First-principles data

HgMg5Se3Te3 in P3m1, #156; PBEsol; volume 30.0 Å³ per atom
Sn7Fe7F34 in C2/m, #12, in the Fe7Pb7F34 lattice; PBEsol; largest spin moment on one atom 3.941 μB
Sn7S5Se2 in R-3m, #166; PET-OMat-S (machine-learned potential); lowest optical phonon at the zone centre (negative if imaginary) -44.90 cm⁻¹
V2MnBaAgNaO8 in P3m1, #156; PBEsol; volume 13.5 Å³ per atom
Al2Ni8P in Immm, #71, uniaxially strained by +2.4% along [100]; r²SCAN; lattice constant a 4.096 Å; lattice constant b 5.057 Å; lattice constant c 12.04 Å; density 7.384 g/cm³; mean distance to the nearest neighbour 2.297 Å; shortest distance from P to its first shell of neighbours 2.116 Å
RbNa2MnO4 in I-4; PBEsol+SOC; magnetic moment 0.25 μB per atom
Ti2InSi in P4/mmm; PBEsol+DMFT; largest lasting moment of a d shell in the paramagnet 0.145 μB; largest instantaneous moment of a d shell 1.629 μB; mass enhancement of the quasiparticles 1.201
Sn4CuPd2 in R-3m, #166, +3% (11-20) biaxial strain; WC; density of states within about 0.2 eV of the Fermi level 0.394 states/eV per atom; energy relative to the unstrained cell 11.27 meV/atom; mean in-plane stress, positive in tension 2.625 GPa
AgCu2PTe4 in Ama2; PBEsol (remark: doubtful: it relaxed to a cell whose proportions differ from the given one's by over 8%); volume 26.1 Å³ per atom
ZrCuLa3S7 in P63, #173, +2.4% (10-10) biaxial strain; vdW-DF-C09; theoretical smallest direct gap 1.899 eV
GaRu2Mn in R-3m, #166, +1.5% (10-10) biaxial strain; PET-OMat-S (machine-learned potential); volume 13.7 Å³ per atom
CsSr2BiO5 in Immm; LAK (remark: doubtful); hole mass (harmonic mean over directions) 1.959 m_e
MnCd2PN4 in Fmm2, #42; HSE06; volume 12.4 Å³ per atom
AlB2-type PuB2; PBEsol+SOC (remark: not the ground state); density of states within about 0.2 eV of the Fermi level 1.322 states/eV per atom; largest spin moment on one atom 3.147 μB; largest orbital moment on one atom, in size 1.732 μB
Bi2O3 in P-421c, #114, +0.5% (001) biaxial strain; SCAN; hole mass (harmonic mean over directions) 2.130 m_e
W2Mo3HfN6 in P3m1, #156, in the HfMo3Cr2N6 lattice; r²SCAN; density of states within about 0.4 eV of the Fermi level 0.342 states/eV per atom
GaAlPAs in P3m1, +3% biaxial strain in the (0001) plane; DD-PBE0; theoretical band gap 1.24 eV
FeScSb in P63mc, #186, alternating spin-up and spin-down (0001) planes; PBEsol; lattice constant a 4.338 Å; lattice constant c 6.330 Å; density 7.165 g/cm³; mean distance to the nearest neighbour 2.624 Å
Nb2CaS6 in C2/m, #12, uniaxial ε_[100] = -3%, ε⊥ = 0; PET-OMat-S (machine-learned potential); energy relative to the unstrained cell 5.217 meV/atom; uniaxial stress, positive in tension -2.143 GPa
AsSb in Fm-3m; HSE06+D3(BJ) (remark: doubtful: it includes the strain energy of another functional's geometry); energy relative to the C2/m structure 30.54 meV/atom
AlAgP2SeS5 in P1, #1; r²SCAN+D3(BJ); theoretical band gap 2.15 eV
Au2KP in I-42d, #122, -1.5% (001) biaxial strain; r²SCAN; strain normal to the (001) plane 1.089 %
TiMoTe4 in P2/m, #10; rev-vdW-DF2; formation energy -0.38 eV per atom
ZrTa3CrN5 in R3m; PBEsol; volume 10.3 Å³ per atom